First-principles data

| crystal | symmetry | system | theory | computed band gap [eV] |
|---|---|---|---|---|
| tetragonal BaGa2Te4 | No. 125 | - | MGGAC | 1.4 |
| orthorhombic Cs2CdS2 | No. 72 | under biaxial strain of +0.8% in the (010) plane | DFT-HSE06 | 3.3 |
| tetragonal KLiCdTe2 | No. 119 | - | DFT (LDA) | 1.2 |
| monoclinic GaAlB2As4 | No. 8 | - | DFT-HSE06 | 1.3 |
| cubic WN2 | No. 227 | +3.6% equibiaxial strain in (001), other strain components zero | DFT-HSE06 | 1.1 |
| alpha-Zn2V2O7 | - | +3% equibiaxial strain in (001), other strain components zero | DFT-HSE06 | 4.2 |
| hexagonal Pt2Te | No. 194 | - | AM05 | 0.0 |
| monoclinic CdAu2F8 | No. 12 | - | DFT-HSE06 | 3.8 |